crystal & space group & case & functional & remark & log10 of the vacancy concentration per host atom required to trap 50% of the N at 100 °C & log10 of the vacancy concentration per host atom required to trap 50% of the N at 400 °C & log10 of the vacancy concentration per host atom required to trap 50% of the N at 800 °C \\
\hline
tungsten disilicide & I4/mmm, #139 & one N atom captured by the Si monovacancy & PBEsol on rescaled r2SCAN geometries & not checked against measurements & -22.5 & -12.6 & -8.0 \\